First-principles data

r2SCAN+rVV10 gives the etch step (*N)2(*NH)HfF + HCl(g) → (*N)2HfClF···*NH2 (HCl adding across the Hf-N back bond (to *NH); Hf in place of the reacting Si atom; the site also has a dative bond to *NH) on β-Si₃N₄(0001) with surface group densities of 6.0 nm⁻² for NH₂ and 6.0 nm⁻² for NH (1.50 nm² supercell) a length of the new hafnium–chlorine bond in the reaction product of 2.54 Å and a length of the new nitrogen–hydrogen bond in the reaction product of 1.03 Å.